Computed values

According to PBEsol+U, LaSi2 (I41/amd) (on the lattice of YSi2) has an electronic DOS in a window of about ±0.2 eV centered on the Fermi energy of 0.423 states/eV per atom.